Calculated properties

The reaction [C6H6N]* + Hf(NMe2)4 → NMe2* + [C6H6N]Hf(NMe2)3 (Hf(NMe2)4 = tetrakis(dimethylamido)hafnium) at a full inhibitor layer of aniline (bound by aniline + OH* → C6H6N* + H2O; 4.6 per nm²) on (-111) facet of monoclinic HfO2 bearing 2.3 terminal and 2.3 bridging hydroxyl (OH) groups per square nanometer (slab cell with a surface area of 1.31 nm²) was studied in r2SCAN+rVV10 (remark: not checked against measurements; from a constrained structure, not a true saddle), where its ΔE_TS (vs. separated reactants) equals 6.91 eV and its transition-state energy relative to the adsorbed state equals 7.55 eV. Within r2SCAN+rVV10, the reaction Ru(EtCp)2 → C14H17Ru* + H* (by C-H scission; Ru(EtCp)2 = bis(ethylcyclopentadienyl)ruthenium) at a full inhibitor layer of (tert-butyl)(dimethylamino)dimethylsilane (bound by SiMe2(tBu)(NMe2) → SiC8H20N* + ½ H2; 1.9 per nm²) on bare Ru(0001) surface (slab cell with a surface area of 1.57 nm²) (remark: not checked against measurements; an unconfirmed saddle; the inhibitors move aside, over an unknown barrier) is found to have a ΔE_TS (vs. separated reactants) of 1.10 eV, a transition-state energy relative to the adsorbed state of 1.96 eV and a shift of the transition-state energy by the inhibitor, inhibited less uninhibited surface, each at its best site of 3.39 eV. The reaction Ru(cymene)(chd) → Ru(chd)* + cymene* (Ru(cymene)(chd) = (1,3-cyclohexadiene)(p-cymene)ruthenium) at a full inhibitor layer of bis(dimethylamino)dimethylsilane (bound by SiMe2(NMe2)2 → SiC4H12N* + C2H6N*; 1.1 per nm²), less one molecule per cell, on TiN(100) (clean surface) (slab cell with a surface area of 1.78 nm²) was studied in optB88-vdW//r2SCAN+rVV10 (remark: not checked against measurements; from a constrained structure, not a true saddle), where its ΔE_TS (vs. separated reactants) equals 0.83 eV and its transition-state energy relative to the adsorbed state equals 2.32 eV. The reaction Cu(hfac)2 → Cu(hfac)* + hfac* (Cu(hfac)2 = bis(hexafluoroacetylacetonato)copper) at a full inhibitor layer of butanethiol (bound by BuSH → C4H9S* + ½ H2; 6.1 per nm²) on bare Cu(111) surface (slab cell with a surface area of 1.48 nm²) was studied in r2SCAN+rVV10 (remark: not checked against measurements; a surface atom is drawn up, over an unknown barrier; from a constrained structure, not a true saddle), where its ΔE_TS (vs. separated reactants) equals 1.53 eV, its transition-state energy relative to the adsorbed state equals 2.58 eV and its shift of the transition-state energy by the inhibitor, inhibited less uninhibited surface, each at its best site equals 3.39 eV. The reaction InCp → C5H4In* + H* (by C-H scission; InCp = (cyclopentadienyl)indium) at a full inhibitor layer of butanethiol (bound by BuSH → C4H9S* + ½ H2; 5.9 per nm²), less one molecule per cell, on bare Mo(110) surface (slab cell with a surface area of 1.54 nm²) was studied in optB88-vdW//r2SCAN+rVV10 (remark: not checked against measurements; from a constrained structure, not a true saddle; the top may be a constrained point on the way into the layer), where its ΔE_TS (vs. separated reactants) equals 0.20 eV and its shift of the transition-state energy by the inhibitor, inhibited less uninhibited surface, each at its best site equals 2.03 eV. The reaction [C6H5O]* + Hf(NMe2)4 → NMe2* + [C6H5O]Hf(NMe2)3* (Hf(NMe2)4 = tetrakis(dimethylamido)hafnium) at a full inhibitor layer of phenol (bound by phenol → C6H5O* + ½ H2; 2.7 per nm²) on bare W(110) (1.48 nm² cell) was studied in rev-vdW-DF2//r2SCAN+rVV10 (remark: not checked against measurements; an unconfirmed saddle), where its ΔE_TS (vs. separated reactants) equals 0.58 eV and its transition-state energy relative to the adsorbed state equals 1.44 eV. The reaction O-H* + CoCp(CO)2 → O-Co(CO)2* + CpH (CoCp(CO)2 = dicarbonyl(cyclopentadienyl)cobalt) at a full inhibitor layer of bis(dimethylamino)dimethylsilane (bound by SiMe2(NMe2)2 + H* → SiC4H12N* + C2H7N; 2.1 per nm²), less one molecule per cell, on a-SiO2 with a surface OH coverage of 4.1 per nm² (slab cell with a surface area of 1.45 nm²) was studied in rev-vdW-DF2//r2SCAN+rVV10 (remark: not checked against measurements; one patch of a glass that a learned potential made; the reference layer relaxed to a lower form; the slab has a lower form), where its ΔE_TS (vs. separated reactants) equals 1.49 eV, its transition-state energy relative to the adsorbed state equals 2.08 eV, its shift of the transition-state energy by the inhibitor, inhibited less uninhibited surface, each at its best site equals 0.33 eV, its reaction energy before product desorption, relative to the separated reactants equals 0.59 eV and its energy of the separated products relative to the separated reactants equals 1.23 eV. Within optB88-vdW//r2SCAN+rVV10, the reaction [C4H10O3P]* + Ru(tmm)(CO)3 → [C4H10O3P]Ru(tmm)(CO)2* + CO (Ru(tmm)(CO)3 = tricarbonyl(trimethylenemethane)ruthenium) at a full inhibitor layer of butylphosphonic acid (bound by BuPO3H2 + OH* → PC4H10O3* + H2O; 3.4 per nm²), less one molecule per cell, on amorphous MoO3 with 4.1 OH per nm² (a model of molybdenum's native oxide) (1.46 nm² cell) (remark: not checked against measurements; a structure isn't fully relaxed; from a constrained structure, not a true saddle; its electronic state is in doubt; may be too low, as electrons probably enter the slab's coarsely sampled conduction band; one patch of a glass that a learned potential made; the reference layer relaxed to a lower form) is found to have a ΔE_TS (vs. separated reactants) of 1.01 eV and a transition-state energy relative to the adsorbed state of 1.89 eV. Within optB88-vdW//r2SCAN+rVV10, the reaction Ru(dmbd)(CO)3 → Ru(dmbd)(CO)2* + CO* (Ru(dmbd)(CO)3 = tricarbonyl(2,3-dimethylbutadiene)ruthenium) on pristine NiSi(010) in the Pnma setting, where b is the smallest lattice parameter (slab cell with a surface area of 1.13 nm²) (remark: r2SCAN+rVV10 missed its lab check on barriers; the slab has a lower form) is found to have a ΔE_TS (vs. separated reactants) of -1.39 eV. The reaction O-H* + MoO2Cl2 → O-MoOCl2(OH)* on Si0.5Ge0.5(100), with OH on each dimer's Si and H on its Ge, on alternate sides of the row (1.22 nm² cell) was studied in HSE06-D3(BJ)//r2SCAN+rVV10 (remark: r2SCAN+rVV10 missed its lab check on barriers; its electronic state is in doubt; one random arrangement of the alloy), where its ΔE_TS (vs. separated reactants) equals 0.16 eV. The reaction O-H* + Ru(EtCp)2 → O-Ru(EtCp)* + EtCpH (Ru(EtCp)2 = bis(ethylcyclopentadienyl)ruthenium) at a full inhibitor layer of 3-hexyne (bound by hexyne + H* → C6H11*; 2.8 per nm²) on wurtzite CoO(0001) with 5.7 bridging OH per nm² (a model of cobalt's native oxide) (1.40 nm² cell) was studied in r2SCAN+rVV10 (remark: not checked against measurements; from a constrained structure, not a true saddle), where its ΔE_TS (vs. separated reactants) equals 6.82 eV, its transition-state energy relative to the adsorbed state equals 7.48 eV and its shift of the transition-state energy by the inhibitor, inhibited less uninhibited surface, each at its best site equals 5.98 eV. Within HSE06-D3(BJ)//r2SCAN+rVV10, the reaction GaCl3 → GaCl2* + Cl* at a full inhibitor layer of aniline (bound by aniline + OH* → C6H6N* + H2O; 4.5 per nm²) on a-Al2O3 with a surface OH coverage of 7.2 per nm² (slab cell with a surface area of 1.11 nm²) (remark: not checked against measurements; one patch of a glass that a learned potential made; the slab has a lower form) is found to have a ΔE_TS (vs. separated reactants) of 0.38 eV, a transition-state energy relative to the adsorbed state of 1.02 eV and a shift of the transition-state energy by the inhibitor, inhibited less uninhibited surface, each at its best site of 2.23 eV.